First-principles data

| crystal | symmetry | system | functional | remark | result |
|---|---|---|---|---|---|
| amorphous indium zinc oxide with an atomic In:Zn ratio of 1:5 | - | Zn atom (bonded to 4 O; to 3 O without the defect; 3.05 Å from the defect) at an O vacancy holding one H (charge +1; as H on metal; the missing O was bonded to 1 In and 3 Zn; nearest metals Zn at 2.1 Å, Zn at 2.2 Å, Zn at 2.4 Å, In at 2.4 Å and Zn at 3.1 Å) | LAK on r2SCAN geometries | such values missed their lab check; a learned potential made the glass | quadrupole coupling C_Q of ⁶⁷Zn -24.6 MHz |
| reaction intermediate of Ni(CO)3 + HBr → NiHBr(CO)3 (oxidative addition, gas phase) | - | spin multiplicity 1, containing both the breaking and the forming bonds | ωB97X-D3(BJ) | - | entropy at 298 K and 1 bar relative to the separated reactants -119.4 J/(mol K); total Hirshfeld charge on the first reactant's atoms -0.06 e |
| zinc-blende ZnS(110), with one H2S for each top Zn, a third of them split into SH and H | - | band of the rock of SH2 bonded to Zn (mixed with the wag of SH2 bonded to Zn; the higher in wavenumber of 2 such; one mode per cell) at the reacting site before the step S-H* + HfCl4 → S-HfCl3* + HCl, 1.2 nm² cell | DFT (PBEsol) | not checked against measurements; rough, from few k-points | infrared intensity (per cell, summed over both in-plane directions) 1.3 km/mol |
| Ta diffusion along the coincidence interface of Mo(001) with TiN(001) | - | surface cell ratio 8:9, misorientation 45°, ε1 = -0.7% and ε2 = -0.7% in TiN | DFT (PBEsol) | the same calculation in r2SCAN missed its lab check; an idealized interface | energy of the substitutional Ta above the most stable state of Ta there 0.00 eV; energy of the pair of substitutional Ta and a vacancy on Mo sites above the most stable state of Ta there 0.87 eV; energy of the Ta interstitial or interstitialcy above the most stable state of Ta there 2.00 eV |
| polar orthorhombic ZrO2 (space group 29) with cation-site Ga at 6.25% and compensating O vacancies on 1.56% of the O sublattice | - | coherent with the (001) plane of the polar phase at -2% biaxial strain, in its own most stable orientation, one SQS supercell (Zr30Ga2O63) | HSE06 on r2SCAN+rVV10 geometries | not checked against measurements | highest filled level relative to the polar Pca21 film's (aligned at the anions) -0.08 eV; lowest empty level relative to the polar Pca21 film's (aligned at the anions) -0.19 eV |
| AlN | - | Si_Al–Ti_Al center, charge 0, spin 1, about C1 symmetry, nucleus: N with 3 Al at 1.84 to 1.85 Å and 1 Ti at 2.18 Å, 2.18 Å from the atom with the most spin | r2SCAN on HSE06 geometries | in a test radical the isotropic part was over 25% off the all-electron value | isotropic ¹⁴N hyperfine coupling a -1.40 MHz; axial ¹⁴N hyperfine coupling b (A∥ = a + 2b) 0.24 MHz |
| first intermediate in the aqueous cleavage of the Si-Si bond of SiH2(NH2)-SiH3 (a cluster model of silicon-rich nitride) by HF | - | 3 further explicit waters, etchant at 1 mol/L, associative path; at this point: adduct | ωB97M-V/SMD//B3LYP-D4 | - | Si-Si Wiberg bond order (bond to the leaving group) 0.96; intrinsic atomic orbital charge on the central Si 0.85 e; intrinsic atomic orbital charge on the leaving Si 0.33 e; Si-F Wiberg bond order (new bond) 0.40 |
| amorphous gallium zinc oxide with an atomic Ga:Zn ratio of 5:1 | - | O atom (bonded to 3 Ga and 1 Zn at 1.85 to 2.19 Å), quenched structure 8, no defects | HSE06 on r2SCAN geometries | such values missed their lab check; a learned potential made the glass; the sign means little, as η is near 1 | quadrupole coupling C_Q of ¹⁷O 2.02 MHz |
| first transition state in the aqueous cleavage of the Ge-Si bond of Ge(OH)2-Si on an edge of a ten-atom cage cut from silicon and capped with H, as on a (100) face, with Si elsewhere (a cluster model of SiGe) by OH⁻ | - | 3 further explicit waters, etchant at 1 mol/L, associative path; at this point: Ge-O forms | B3LYP-D4/C-PCM | - | Ge-Si distance (bond to the leaving group) 2.400 Å; magnitude of the imaginary frequency 87 cm-1; Ge-O distance (forming bond) 2.934 Å; angle between the forming bond and the bond to the leaving group 86 degrees |
| pristine ruthenium (0001) substrate | - | Ru atom (in C7H9Ru; bonded to 5 C, and to 3 Ru of the surface) of the adsorbed product of the step Ru(EtCp)2 → Ru(EtCp)* + EtCp*, coverage 0.99 × 10¹⁴ cm⁻² | RPBE ΔSCF on r2SCAN+rVV10 geometries | not checked against measurements; the product may have lower forms; less sure for a transition metal in a compound | core-level Ru 3d5/2 binding-energy shift (relative to Ru bonded to 10 C in gaseous Ru(EtCp)2, after adding the adsorbate-free surface's work function) -0.75 eV |
| surface reaction CH3C(CH2)CH3_ads → CH3C(CH2)CH2_ads + H_ads on HfN(100), Hf/N termination | - | - | r2SCAN+rVV10//rev-vdW-DF2 | the same calculation in rev-vdW-DF2 missed its lab check | activation barrier from the adsorbed reactant 0.95 eV; energy of the transition state relative to the gas-phase reactant -0.43 eV |
| reaction Ni(acac)2* → Ni(acac)* + acac* on Al/Ni-terminated NiAl(110) precovered with 11.0 H per nm² | - | 1.64 nm² cell, acac: acetylacetonate | rev-vdW-DF2 | this method missed its lab check on clean surfaces' barriers; the saddle has no imaginary mode on a rigid slab; DFT didn't follow the whole path; the saddle is mainly another motion than the bond's breaking | activation barrier from the adsorbed reactant 0.35 eV; energy of the transition state relative to the gas-phase reactant -1.36 eV |
| an Al vacancy near the interface of Si3N4 on the polar faces of Al0.25Ga0.75N | - | 5.8 Å into the Al0.25Ga0.75N from interface 1, the metal face, (0001), of Al0.25Ga0.75N against Si3N4, at a site bonded to 4 N | hybrid DFT (HSE06) | one site in one model; this method missed its lab check | vertical level above valence band of Al0.25Ga0.75N (charge -1 to -2) 2.38 eV; relaxation energy after the vertical transition (charge -1 to -2) 0.73 eV; vertical level above valence band of Al0.25Ga0.75N (charge -2 to -1) 1.07 eV; relaxation energy after the vertical transition (charge -2 to -1) 0.58 eV; mass-weighted displacement ΔQ between the charge states (-1/-2) 2.7 amu^½ Å |
| ferroelectric o-phase (Pca21) Hf0.5Zr0.5O2 (001) layer between two grounded O-terminated RuO2 (100) contacts | - | 8 cation planes thick, ordered alloy, rutile RuO2 strained to fit the film, abrupt single-domain model, polarization counted from cubic fluorite, with 1 O removed for each outermost cation at its top interface | RPBE on r2SCAN+rVV10 geometries | not checked against measurements; an electrode reconstructed; sensitive to spin; such voltages were far off in lab checks, mostly with the wrong sign | built-in voltage (top electron barrier minus bottom, at zero displacement field) -0.41 V |
| CH3OH* dissociation into CH3* and OH* on Mo(110) with 1.8 preadsorbed CH2CHCHCH2 per nm² | - | in-plane cell area 1.12 nm² | RPBE//rev-vdW-DF2 | not checked against measurements; the layer has a lower arrangement that the search missed | reaction energy (each species adsorbed separately) -1.53 eV |
| amorphous oxide with a metal composition of In:Ga:Zn = 1:4:1 | - | O atom (bonded to 2 Ga and 1 Zn; 2.59 Å from the defect) at an O vacancy (charge 0; the missing O was bonded to 3 Ga and 1 Zn; nearest metals Ga at 1.4 Å, Ga at 1.8 Å, Ga at 2.4 Å, Zn at 2.5 Å and Ga at 3.7 Å) | DFT (r2SCAN) | such values missed their lab check; a learned potential made the glass | quadrupole coupling C_Q of ¹⁷O 5.95 MHz; field-gradient asymmetry η 0.56 |
| amorphous gallium zinc oxide with an atomic Ga:Zn ratio of 1:1 | - | O atom (bonded to 1 Ga and 2 Zn; 2.69 Å from the defect) at an O vacancy with one H 4.0 Å away (charge -1; as H on metal; the missing O was bonded to 2 Ga and 2 Zn; the metals nearest to the vacant site are Ga at 1.3 Å, Zn at 1.8 Å, Zn at 2.1 Å, Zn at 3.2 Å and Zn at 3.4 Å) | DFT (r2SCAN) | such values missed their lab check; a learned potential made the glass; metals trap two of the electrons | quadrupole coupling C_Q of ¹⁷O 4.77 MHz; field-gradient asymmetry η 0.55 |
| amorphous indium zinc oxide with an atomic In:Zn ratio of 1:2 | - | O atom (bonded to 1 In and 3 Zn at 1.93 to 2.22 Å), quenched structure 3, no defects | DFT (r2SCAN) | such values missed their lab check; a learned potential made the glass | quadrupole coupling C_Q of ¹⁷O -1.70 MHz; field-gradient asymmetry η 0.48 |
| Sn-O bond scission by aqueous OH⁻ in SnF3-OSi(OH)3 (a model cluster for Sn silicate) | - | hydrolysis reaction, 3 additional explicit waters, etchant concentration 1 mol/L | PBE0-D3(BJ)/SMD//B3LYP-D4 | this method missed its lab check; the change with temperature is unreliable; the metal has fewer neighbors than in many solids, so may react far more easily than its film; the metal may hold too few waters; ωB97M-V's barriers on metals are below measured ones; forms with a further bridge, which can be much lower, were left out | log10 of the Eyring rate per bond in s⁻¹ (80 °C, 1 mol/L of etchant) 5.9 |
| HfZrO4 | Pc, No. 7 | N_O–Ti_Hf center, polar o-phase, (001) planes stacked Hf/Zr/Hf/Zr, q = -1, O site with 2 × d(Hf–O) of 2.12–2.24 Å and 2 × d(Zr–O) of 2.15–2.26 Å | DFT (r2SCAN) | - | Bader charge of O (mean over 2 atoms 2.2 Å from the defect's centre) -1.29 e; Bader charge of O (one atom 2.3 Å from the defect's centre) -1.31 e; Bader charge of O (one atom 2.4 Å from the defect's centre) -1.28 e; Bader charge of Zr (one atom 2.6 Å from the defect's centre) 2.61 e; Bader charge of O (one atom 2.6 Å from the defect's centre) -1.32 e; Bader charge of Hf (one atom 2.7 Å from the defect's centre) 2.62 e |
| (111) facet of CaF2 | - | reaction Ca(Me2amd)* + F* + H(Me2amd)(g) → Ca(Me2amd)2* + HF(g) (Me2amd = N,N'-dimethylacetamidinate) at a top Ca atom (originally bonded to 7 F), surface area of 1.52 nm² per cell | ωB97M-V//r2SCAN+rVV10 | not checked against measurements; a state may be metastable | reaction energy of the ligand's uptake 1.16 eV |
| the reaction cyclo[C(CH3)CH(O)CHCCH]* → cyclo[C(CH3)CCCHCH(O)]* + H* on Ir(100) | - | - | RPBE//rev-vdW-DF2 | - | activation barrier from the adsorbed reactant 0.51 eV |
| 4H-SiC | - | point defect Al_C, C_k site, net magnetic moment 2 μB when the charge is +3 and 1 μB when it is +2 | HISS | the spin is unsure; the same atoms are lower as another defect; such values missed their lab check | relaxation energy (charge +3, from the geometry of charge +2) 0.49 eV; Huang Rhys factor (charge +3, from the geometry of charge +2) 9.3; effective phonon energy (charge +3, along the +3/+2 configuration coordinate) 47 meV; relaxation energy (charge +2, from the geometry of charge +3) 0.53 eV; Huang Rhys factor (charge +2, from the geometry of charge +3) 9.5; effective phonon energy (charge +2, along the +3/+2 configuration coordinate) 50 meV |
| α-cristobalite SiO2(101) with 4.9 single silanols per nm² | - | gain peak (mostly the O-H stretch of hydrogen-bonded OH bonded to Si) in the infrared difference spectrum (after less before, reacting groups only, field normal to the surface, 20 cm-1 line width) of the step O-HfCl3* + tBuOH → O-HfCl2(OtBu)* + HCl (earlier: HfCl4 binds at O-H and loses Cl as HCl), 1.6 nm² cell | r2SCAN+rVV10 | such values missed their lab check in r2SCAN+rVV10; the product may have lower forms | harmonic wavenumber 3319 cm-1 |